Calculated properties

Within r²SCAN, Mo on C's site in Si2CN4 [Aea2] is found to have a shortest Mo–N separation, defect charge -4 of 1.80 Å and a distance of the Mo atom from the lattice site, charge -4 of 1.56 Å.